Calculated properties

According to HSE06, the (10-10) surface of TiCu2Al (space group P63/mmc) (3.5 Å film) has a N(E) within ~0.2 eV of EF of 0.717 states/eV per atom.